{"formula": "bare Cu(111)", "case": "reaction [C4H9S]* + Si2Cl6 → Cl* + [C4H9S]Si(SiCl3)Cl2 at a full inhibitor layer of butanethiol (bound by BuSH → C4H9S* + ½ H2; 6.1 per nm²), 1.48 nm² cell, gas at 10 Pa", "xc": "transition-state theory on optB88-vdW//r²SCAN+rVV10", "remark": "not checked against measurements; a surface atom is drawn up, over an unknown barrier; an inhibitor lifts off the surface, over an unknown barrier; from a constrained structure, not a true saddle; the final products' energy is unknown; with estimated vibrations", "base-10 logarithm of the per-site net rate in s⁻¹ at 250 °C, assuming no competing reactions": -21.9, "base-10 logarithm of the per-site net rate in s⁻¹ at 400 °C, assuming no competing reactions": -17.0, "base-10 logarithm of the per-site net rate in s⁻¹ at 550 °C, assuming no competing reactions": -13.9}
{"formula": "clean Mo(110)", "case": "reaction MeSH → CH3S* + H* (MeSH = methanethiol), 1.12 nm² supercell, gas pressure 10 Pa", "xc": "transition-state theory on rev-vdW-DF2//r²SCAN+rVV10", "remark": "this method missed its lab check on sticking probabilities; an upper limit; no saddle was found", "base-10 logarithm of the per-site net rate in s⁻¹ at 150 °C, assuming no competing reactions": 4.6, "base-10 logarithm of the per-site net rate in s⁻¹ at 250 °C, assuming no competing reactions": 4.5, "base-10 logarithm of the per-site net rate in s⁻¹ at 350 °C, assuming no competing reactions": 4.5, "base-10 logarithm of the per-site net rate in s⁻¹ at 450 °C, assuming no competing reactions": 4.5}
{"formula": "Cu₂O(100) slab with 5.6 bridge-bonded OH per nm² (native Cu oxide model)", "case": "reaction O-H* + Ru(tmm)(CO)3 → O-Ru(CO)3(tmm·H)* (Ru(tmm)(CO)3 = tricarbonyl(trimethylenemethane)ruthenium) at a full inhibitor layer of bis(dimethylamino)dimethylsilane (bound by SiMe2(NMe2)2 + H* → SiC4H12N* + C2H7N; 1.4 per nm²), 1.43 nm² supercell, gas pressure 10 Pa", "xc": "transition-state theory on rev-vdW-DF2//r²SCAN+rVV10", "remark": "not checked against measurements; the product can fall back, so it assumes a further step that takes 1 s; with estimated vibrations", "base-10 logarithm of the per-site net rate in s⁻¹ at 150 °C, assuming no competing reactions": -19.9, "base-10 logarithm of the per-site net rate in s⁻¹ at 250 °C, assuming no competing reactions": -18.7, "base-10 logarithm of the per-site net rate in s⁻¹ at 350 °C, assuming no competing reactions": -17.9}
{"formula": "a-Al₂O₃ slab with 7.2 surface OH per nm²", "case": "reaction O-H* + SiMe3(NEt2) → O-SiMe3* + HNEt2 (SiMe3(NEt2) = (diethylamino)trimethylsilane), 1.11 nm² supercell, gas pressure 10 Pa", "xc": "transition-state theory on HSE06-D3(BJ)//r²SCAN+rVV10", "remark": "r2SCAN+rVV10 missed its lab check on sticking probabilities; one patch of a glass that a learned potential made; the slab has a lower form", "base-10 logarithm of the per-site net rate in s⁻¹ at 150 °C, assuming no competing reactions": -3.1, "base-10 logarithm of the per-site net rate in s⁻¹ at 250 °C, assuming no competing reactions": -3.2, "base-10 logarithm of the per-site net rate in s⁻¹ at 350 °C, assuming no competing reactions": -3.3, "base-10 logarithm of the per-site net rate in s⁻¹ at 450 °C, assuming no competing reactions": -3.3}
{"formula": "a-SiO₂ slab with 4.1 surface OH per nm²", "case": "reaction O-H* + MoCl5 → O-MoCl4* + HCl at a full inhibitor layer of bis(dimethylamino)dimethylsilane (bound by SiMe2(NMe2)2 + H* → SiC4H12N* + C2H7N; 2.1 per nm²), less one molecule per cell,, 1.45 nm² supercell, gas pressure 10 Pa", "xc": "transition-state theory on HSE06-D3(BJ)//r²SCAN+rVV10", "remark": "not checked against measurements; one patch of a glass that a learned potential made; the reference layer relaxed to a lower form; the slab has a lower form; with estimated vibrations", "base-10 logarithm of the per-site net rate in s⁻¹ at 250 °C, assuming no competing reactions": -1.1, "base-10 logarithm of the per-site net rate in s⁻¹ at 400 °C, assuming no competing reactions": -1.0, "base-10 logarithm of the per-site net rate in s⁻¹ at 550 °C, assuming no competing reactions": -0.9}
{"formula": "clean Ru(0001)", "case": "reaction HfCp(NMe2)3 → Hf(C5H5)(NMe2)2* + NMe2* (HfCp(NMe2)3 = (cyclopentadienyl)tris(dimethylamido)hafnium) at a full inhibitor layer of pivalic acid (bound by tBuCOOH → C5H9O2* + ½ H2; 3.8 per nm²), less one molecule per cell,, 1.57 nm² supercell, gas pressure 10 Pa", "xc": "transition-state theory on optB88-vdW//r²SCAN+rVV10", "remark": "not checked against measurements; the inhibitors move aside, over an unknown barrier; the product can fall back, so it assumes a further step that takes 1 s; with estimated vibrations", "base-10 logarithm of the per-site net rate in s⁻¹ at 150 °C, assuming no competing reactions": -22.3, "base-10 logarithm of the per-site net rate in s⁻¹ at 250 °C, assuming no competing reactions": -22.0, "base-10 logarithm of the per-site net rate in s⁻¹ at 350 °C, assuming no competing reactions": -21.7}
{"formula": "clean W(110)", "case": "reaction WCl5 → WCl4* + Cl* at a full inhibitor layer of (dimethylamino)trimethylsilane (bound by SiMe3(NMe2) → SiC5H14N* + ½ H2; 2.0 per nm²), 1.48 nm² supercell, gas pressure 10 Pa", "xc": "transition-state theory on optB88-vdW//r²SCAN+rVV10", "remark": "not checked against measurements; from a constrained structure, not a true saddle; other bonds change too; the inhibitors move aside, over an unknown barrier; the product can fall back, so it assumes a further step that takes 1 s; with estimated vibrations", "base-10 logarithm of the per-site net rate in s⁻¹ at 250 °C, assuming no competing reactions": -0.8, "base-10 logarithm of the per-site net rate in s⁻¹ at 400 °C, assuming no competing reactions": -0.7, "base-10 logarithm of the per-site net rate in s⁻¹ at 550 °C, assuming no competing reactions": -0.5}
{"formula": "amorphous HfO2 with 6.7 OH per nm²", "case": "reaction [C2H2N3]* + Hf(NMe2)4 → NMe2* + [C2H2N3]Hf(NMe2)3* (Hf(NMe2)4 = tetrakis(dimethylamido)hafnium) at a full inhibitor layer of 1,2,4-triazole (bound by triazole + OH* → C2H2N3* + H2O; 4.2 per nm²), less one molecule per cell,, 1.19 nm² cell, gas at 10 Pa", "xc": "transition-state theory on ωB97M-V//r²SCAN+rVV10", "remark": "not checked against measurements; from a constrained structure, not a true saddle; one patch of a glass that a learned potential made; the product can fall back, so it assumes a further step that takes 1 s; with estimated vibrations", "base-10 logarithm of the per-site net rate in s⁻¹ at 150 °C, assuming no competing reactions": -10.0, "base-10 logarithm of the per-site net rate in s⁻¹ at 250 °C, assuming no competing reactions": -12.0, "base-10 logarithm of the per-site net rate in s⁻¹ at 350 °C, assuming no competing reactions": -13.4}
{"formula": "non-crystalline Si₃N₄ with 4.3 surface NH₂ and 4.3 surface NH per square nanometer", "case": "reaction [C2F3O2]* + Ru(tmm)(CO)3 → [C2F3O2]Ru(tmm)(CO)2* + CO (Ru(tmm)(CO)3 = tricarbonyl(trimethylenemethane)ruthenium) at a full inhibitor layer of CF3COOH (bound by CF3COOH + NH2* → C2O2F3* + NH3; 3.4 per nm²), 1.16 nm² supercell, gas pressure 10 Pa", "xc": "transition-state theory on ωB97M-V//r²SCAN+rVV10", "remark": "not checked against measurements; an unconfirmed saddle; its edge-sharing tetrahedra may be unusually reactive; one patch of a glass that a learned potential made; the slab has a lower form; with estimated vibrations", "base-10 logarithm of the per-site net rate in s⁻¹ at 150 °C, assuming no competing reactions": -13.1, "base-10 logarithm of the per-site net rate in s⁻¹ at 250 °C, assuming no competing reactions": -10.6, "base-10 logarithm of the per-site net rate in s⁻¹ at 350 °C, assuming no competing reactions": -8.9}
{"formula": "Si(100)-(2×1), with one H on each dimer atom", "case": "reaction Hf(MeCp)2Me2 → Hf(MeCp)2Me* + Me* (opening one of the surface's Si-Si bonds; Hf(MeCp)2Me2 = dimethylbis(methylcyclopentadienyl)hafnium), 1.18 nm² cell, gas at 10 Pa", "xc": "transition-state theory on r²SCAN+rVV10", "remark": "this method missed its lab check on sticking probabilities; a lower path may exist; a structure isn't fully relaxed; crowded by its periodic images; the product can fall back, so it assumes a further step that takes 1 s; with estimated vibrations", "base-10 logarithm of the per-site net rate in s⁻¹ at 150 °C, assuming no competing reactions": -17.8, "base-10 logarithm of the per-site net rate in s⁻¹ at 250 °C, assuming no competing reactions": -14.8, "base-10 logarithm of the per-site net rate in s⁻¹ at 350 °C, assuming no competing reactions": -13.3, "base-10 logarithm of the per-site net rate in s⁻¹ at 450 °C, assuming no competing reactions": -13.4}
{"formula": "hydroxylated monoclinic ZrO₂ (1̄11) surface with a bridging OH density of 4.5 nm⁻²", "case": "reaction O-H* + Ru(tmm)(CO)3 → O-Ru(CO)3(tmm·H)* (Ru(tmm)(CO)3 = tricarbonyl(trimethylenemethane)ruthenium) at a full inhibitor layer of acetylacetone (enol) (bound by Hacac + OH* → C5H7O2* + H2O; 3.0 per nm²), less one molecule per cell,, 1.33 nm² supercell, gas pressure 10 Pa", "xc": "transition-state theory on r²SCAN+rVV10", "remark": "not checked against measurements; the product can fall back, so it assumes a further step that takes 1 s; the reference layer relaxed to a lower form; with estimated vibrations", "base-10 logarithm of the per-site net rate in s⁻¹ at 150 °C, assuming no competing reactions": -15.6, "base-10 logarithm of the per-site net rate in s⁻¹ at 250 °C, assuming no competing reactions": -15.2, "base-10 logarithm of the per-site net rate in s⁻¹ at 350 °C, assuming no competing reactions": -14.9}
{"formula": "native oxide of tungsten, modeled as amorphous WO₃ with 4.1 OH per nm²", "case": "reaction [C4H10O3P]* + Ru(tmm)(CO)3 → [C4H10O3P]Ru(tmm)(CO)2* + CO (Ru(tmm)(CO)3 = tricarbonyl(trimethylenemethane)ruthenium) at a full inhibitor layer of butylphosphonic acid (bound by BuPO3H2 + OH* → PC4H10O3* + H2O; 1.4 per nm²), less one molecule per cell,, 1.46 nm² supercell, gas pressure 10 Pa", "xc": "transition-state theory on HSE06-D3(BJ)//r²SCAN+rVV10", "remark": "not checked against measurements; an unconfirmed saddle; one patch of a glass that a learned potential made; with estimated vibrations", "base-10 logarithm of the per-site net rate in s⁻¹ at 150 °C, assuming no competing reactions": -18.8, "base-10 logarithm of the per-site net rate in s⁻¹ at 250 °C, assuming no competing reactions": -15.3, "base-10 logarithm of the per-site net rate in s⁻¹ at 350 °C, assuming no competing reactions": -12.9}